CuAgGa₄As₂Te₄ (C222, no. 21)
functional: DFT-HSE06
formation enthalpy: -0.40 eV per atom